DFT results

When trigonal NaFeO6I (space group P312) is calculated with r²SCAN+rVV10, the net magnetic moment μ is 0.2 Bohr magnetons per atom.

We ran HLE17 on 2H-vanadium diselenide (space group P63/mmc) and found that its net magnetic moment μ is 0.3 Bohr magnetons per atom.